Within DFT-HSE06, tetragonal (P42/nmc) ZrO2 with Er on 6.25% of the cation sites and compensating vacancies on 1.56% of the O sites (stress-free, one quasi-random Zr30Er2O63 cell) (remark: not checked against measurements) is found to have a shortest pseudocubic lattice parameter of 5.090 angstrom, an intermediate-length cell edge in the pseudocubic setting of 5.096 angstrom and a longest pseudocubic axis of 5.181 angstrom. t-phase Hf0.5Zr0.5O2 (space group P42/nmc) with 6.25 cation% Ce (Hf15Zr15Ce2O64 SQS supercell, one configuration, matched to the polar phase's (111) plane at 0% biaxial strain, own lowest-energy orientation) was studied in DFT-PBEsol (remark: not checked against measurements), where its shortest pseudocubic lattice parameter equals 5.077 angstrom, its intermediate-length cell edge in the pseudocubic setting equals 5.084 angstrom and its longest pseudocubic axis equals 5.199 angstrom. Within DFT-PBEsol, t-phase Hf0.5Zr0.5O2 (space group P42/nmc) with 12.5 cation% Te (zero stress, one Hf14Zr14Te4O64 special quasirandom structure (SQS)) (remark: not checked against measurements; the tetragonal cell is distorted, and is tetragonal only on average) is found to have a shortest pseudocubic lattice parameter of 5.111 angstrom, an intermediate-length cell edge in the pseudocubic setting of 5.124 angstrom and a longest pseudocubic axis of 5.214 angstrom. Within DFT-PBEsol, P21/c Hf0.5Zr0.5O2 with 12.5% of the cations replaced by Sc, charge-balanced by O vacancies at 3.12% site concentration (zero stress, one Hf14Zr14Sc4O62 special quasirandom structure (SQS)) (remark: not checked against measurements) is found to have a shortest pseudocubic lattice parameter of 5.129 angstrom, an intermediate-length cell edge in the pseudocubic setting of 5.172 angstrom and a longest pseudocubic axis of 5.279 angstrom. monoclinic HfO2 (P21/c) (+3% biaxial strain relative to the polar phase's (101) plane, lowest-energy orientation for this phase) was studied in DFT-r2SCAN (remark: not checked against measurements), where its shortest pseudocubic lattice parameter equals 4.997 angstrom, its intermediate-length cell edge in the pseudocubic setting equals 5.143 angstrom and its longest pseudocubic axis equals 5.181 angstrom. orthorhombic Pbca (antipolar) Hf0.5Zr0.5O2 doped with W at a 6.25% cation-site fraction, charge balanced by cation vacancies at a 3.12% cation-site fraction (zero stress, one Zr15Hf14W2O64 special quasirandom structure (SQS)) was studied in r2SCAN+rVV10 (remark: not checked against measurements), where its shortest pseudocubic lattice parameter equals 5.005 angstrom, its intermediate-length cell edge in the pseudocubic setting equals 5.050 angstrom and its longest pseudocubic axis equals 5.230 angstrom. non-polar orthorhombic (Pbcn) Hf0.5Zr0.5O2 with Sn on 37.5% of the cation sites (stress-free, one quasi-random Sn12Hf10Zr10O64 cell) was studied in DFT-r2SCAN (remark: not checked against measurements), where its shortest pseudocubic lattice parameter equals 4.891 angstrom, its intermediate-length cell edge in the pseudocubic setting equals 5.220 angstrom and its longest pseudocubic axis equals 5.725 angstrom. Within DFT (LDA), Hf0.5Zr0.5O2, tetragonal, S.G. P42/nmc (Hf16Zr16O64 SQS supercell, one configuration, matched to the polar phase's (111) plane at +1% biaxial strain, own lowest-energy orientation) (remark: not checked against measurements) is found to have a shortest pseudocubic lattice parameter of 5.032 angstrom, an intermediate-length cell edge in the pseudocubic setting of 5.034 angstrom and a longest pseudocubic axis of 5.139 angstrom. Within DFT-PBEsol, t-phase Hf0.25Zr0.75O2 (space group P42/nmc) with 6.25 cation% Ce (zero stress, one Zr23Hf7Ce2O64 special quasirandom structure (SQS)) is found to have a shortest pseudocubic lattice parameter of 5.084 angstrom, an intermediate-length cell edge in the pseudocubic setting of 5.088 angstrom and a longest pseudocubic axis of 5.189 angstrom. monoclinic P21/c ZrO2 with uncompensated V_O on 3.12% of the O sites (sharing the in-plane lattice of the polar phase's (111) film at +2% biaxial strain, in the orientation where its own energy is lowest, Zr32O62 computational cell) was studied in r2SCAN+rVV10 (remark: not checked against measurements), where its shortest pseudocubic lattice parameter equals 4.966 angstrom, its intermediate-length cell edge in the pseudocubic setting equals 5.123 angstrom and its longest pseudocubic axis equals 5.341 angstrom. Sc/V co-doped tetragonal ZrO2 (P42/nmc) with 6.25% Sc and 6.25% V on the cation sites (zero stress, one Zr28Sc2V2O64 special quasirandom structure (SQS)) was studied in r2SCAN+rVV10 (remark: not checked against measurements), where its shortest pseudocubic lattice parameter equals 5.073 angstrom, its intermediate-length cell edge in the pseudocubic setting equals 5.090 angstrom and its longest pseudocubic axis equals 5.197 angstrom. Within r2SCAN+rVV10, HfO2:Si (6.25 cat%) in the monoclinic P21/c phase (Hf30Si2O64 SQS supercell, one configuration, matched to the polar phase's (001) plane at +1% biaxial strain, own lowest-energy orientation) (remark: not checked against measurements) is found to have a shortest pseudocubic lattice parameter of 5.037 angstrom, an intermediate-length cell edge in the pseudocubic setting of 5.127 angstrom and a longest pseudocubic axis of 5.323 angstrom. Hf0.5Zr0.5O2:Si (3.12 cat%) in the monoclinic P21/c phase (zero stress, one Zr16Hf15SiO64 special quasirandom structure (SQS)) was studied in DFT-HSE06 (remark: not checked against measurements), where its shortest pseudocubic lattice parameter equals 5.126 angstrom, its intermediate-length cell edge in the pseudocubic setting equals 5.157 angstrom and its longest pseudocubic axis equals 5.332 angstrom. Within DFT-HSE06, monoclinic P21/c ZrO2 with uncompensated V_O on 3.12% of the O sites (unstrained Zr32O62 supercell) (remark: not checked against measurements) is found to have a shortest pseudocubic lattice parameter of 5.147 angstrom, an intermediate-length cell edge in the pseudocubic setting of 5.195 angstrom and a longest pseudocubic axis of 5.315 angstrom. Within DFT-HSE06, (Al,Sc):HfO2, tetragonal P42/nmc, 6.25% Al plus 6.25% Sc cation-site substitution with compensating vacancies on 3.12% of O sites (zero stress, one Hf28Al2Sc2O62 special quasirandom structure (SQS)) (remark: not checked against measurements; the tetragonal cell is distorted, and is tetragonal only on average) is found to have a shortest pseudocubic lattice parameter of 5.059 angstrom, an intermediate-length cell edge in the pseudocubic setting of 5.078 angstrom and a longest pseudocubic axis of 5.151 angstrom. Hf0.5Zr0.5O2 in the tetragonal P42/nmc structure with Gd replacing 6.25% of the cations, charge-balanced by vacancies on 1.56% of the O sites (Hf15Zr15Gd2O63 SQS supercell, one configuration, matched to the polar phase's (111) plane at +2% biaxial strain, own lowest-energy orientation) was studied in DFT (LDA) (remark: not checked against measurements; the tetragonal cell is distorted, and is tetragonal only on average), where its shortest pseudocubic lattice parameter equals 5.077 angstrom, its intermediate-length cell edge in the pseudocubic setting equals 5.093 angstrom and its longest pseudocubic axis equals 5.161 angstrom.